DFT results

With one-shot HSE06 on r²SCAN+rVV10 orbitals and geometries, we obtain for an unsupported 7-cation-layer ZrO2 (001) slab cleaved from the monoclinic P21/c phase (clean slab) (remark: not checked against measurements; the k-mesh can miss a band edge) an EA (bulk band edge, mean of both faces) of 3.01 eV.
With HSE06 on r²SCAN+rVV10 geometries, we obtain for a Pca2_1 Hf0.5Zr0.5O2 (001) slab in vacuum (6 cation layers) (NH3 coverage of 2 per 26 Å² on each side, polar axis along [001], Hf and Zr on alternating planes, faces identified by the as-cut polarization) (remark: not checked against measurements; the lowest empty level may be a vacuum state; the film left that phase as it relaxed, and what it became depends on the search; sensitive to the arrangement of H; the k-mesh can miss a band edge) an electron affinity of the positive polar surface of 0.54 eV, an electron affinity (negative polarization face) of 1.75 eV and a theoretical E_g (counting any surface states) of 3.87 eV.
Calculations on gaseous TeOF (name: fluorooxotellurium) with binary-encounter-Bethe (BEB) theory on Hartree-Fock orbitals with an ωB97M-V threshold (remark: not checked against measurements) yield a σ_ion (total, electron impact, 70 eV) of 6.07 Å², a σ_ion (total, electron impact, 100 eV) of 6.09 Å², a σ_ion (total, electron impact, 200 eV) of 5.09 Å², a σ_ion (total, electron impact, 500 eV) of 3.13 Å² and a σ_ion (total, electron impact, 1000 eV) of 1.93 Å².
With scalar-relativistic r²SCAN, we obtain for an isolated pair of neutral Cr and Se atoms (lowest electronic state found, spin-unrestricted) (remark: spin-contaminated, so the true ground state's may differ) a number of excess majority-spin electrons at a distance of 2 Å of 4.